Calculated properties

| compound | space group | functional | result |
|---|---|---|---|
| V<sub>5</sub>Rh<sub>6</sub>Ge | Immm | DFT-r2SCAN | resistivity times mean free path along worst axis 75.1 ×10⁻¹⁶ Ω m² |
| La<sub>3</sub>Pd<sub>4</sub>Al<sub>4</sub> | Immm | DFT-r2SCAN | resistivity times mean free path along worst axis 22.5 ×10⁻¹⁶ Ω m² |
| Y<sub>2</sub>RhSn<sub>2</sub> | C2/m | DFT-r2SCAN | resistivity times mean free path along worst axis 36.5 ×10⁻¹⁶ Ω m² |
| CrCoRh<sub>4</sub>Ga<sub>2</sub> | P4/mmm | DFT-r2SCAN | resistivity times mean free path along worst axis 28.7 ×10⁻¹⁶ Ω m²; spin polarisation of current 30 % |
| CaSc5Ga6 | C2/m | DFT-r2SCAN | resistivity times mean free path along worst axis 23.7 ×10⁻¹⁶ Ω m² |
| Cu<sub>3</sub>CrS<sub>4</sub> | I-42m | DFT-r2SCAN | resistivity times mean free path along worst axis 50.4 ×10⁻¹⁶ Ω m²; spin polarisation of current 100 % |
| CuAgAl | P2<sub>1</sub>/m | DFT-r2SCAN | resistivity times mean free path along worst axis 11.0 ×10⁻¹⁶ Ω m² |
| La<sub>2</sub>Ir<sub>2</sub>In | P4/mbm | DFT-r2SCAN | resistivity times mean free path along worst axis 31.6 ×10⁻¹⁶ Ω m² |
| Rh<sub>2</sub>FeSi | P4/mmm | DFT-r2SCAN | resistivity times mean free path along worst axis 11.4 ×10⁻¹⁶ Ω m²; spin polarisation of current 23 % |
| LaMgB12 | P4/mmm | DFT-r2SCAN | resistivity times mean free path along worst axis 38.8 ×10⁻¹⁶ Ω m² |
| LaSn<sub>2</sub>Bi<sub>3</sub> | Pmc2<sub>1</sub> | r²SCAN+rVV10 | resistivity times mean free path along worst axis 129 ×10⁻¹⁶ Ω m² |
| Mg<sub>3</sub>Pd<sub>3</sub>Zn<sub>2</sub> | Immm | DFT-r2SCAN | resistivity times mean free path along worst axis 18.8 ×10⁻¹⁶ Ω m² |
| TaNi5Cu2 | I4/mmm | DFT-r2SCAN | resistivity times mean free path along worst axis 19.5 ×10⁻¹⁶ Ω m² |
| Ba<sub>5</sub>Sr<sub>4</sub>Ca<sub>3</sub> | P-1 | DFT-r2SCAN | resistivity times mean free path along worst axis 80.8 ×10⁻¹⁶ Ω m²; spin polarisation of current 8 % |
| V<sub>3</sub>NiP<sub>4</sub> | Pm | DFT-r2SCAN | resistivity times mean free path along worst axis 42.4 ×10⁻¹⁶ Ω m²; spin polarisation of current -28 % |
| Y8SbAs3Te4 | R-3m | r²SCAN+rVV10 | resistivity times mean free path along worst axis 37.9 ×10⁻¹⁶ Ω m² |
| Y<sub>2</sub>AgGa<sub>9</sub> | P4/mmm | DFT-r2SCAN | resistivity times mean free path along worst axis 23.7 ×10⁻¹⁶ Ω m² |
| Pt<sub>2</sub>AlO<sub>6</sub> | Pnnm | DFT-r2SCAN | resistivity times mean free path along worst axis 38.7 ×10⁻¹⁶ Ω m²; spin polarisation of current -100 % |
| Ca<sub>2</sub>Ag<sub>4</sub>Al<sub>5</sub> | Immm | DFT-r2SCAN | resistivity times mean free path along worst axis 28.9 ×10⁻¹⁶ Ω m² |
| PdPtSb<sub>6</sub> | C2/m | r²SCAN+rVV10 | resistivity times mean free path along worst axis 21.0 ×10⁻¹⁶ Ω m² |
| Eu<sub>2</sub>NiPdGa<sub>4</sub> | Amm2 | DFT-r2SCAN | resistivity times mean free path along worst axis 21.1 ×10⁻¹⁶ Ω m²; spin polarisation of current -19 % |
| LaNiAg | Cmcm | DFT-r2SCAN | resistivity times mean free path along worst axis 15.2 ×10⁻¹⁶ Ω m² |
| BaAu<sub>4</sub>Ga<sub>4</sub> | P4<sub>2</sub>/nmc | DFT-r2SCAN | resistivity times mean free path along worst axis 22.6 ×10⁻¹⁶ Ω m² |
| YAu4Si2 | Cmmm | DFT-r2SCAN | resistivity times mean free path along worst axis 15.9 ×10⁻¹⁶ Ω m² |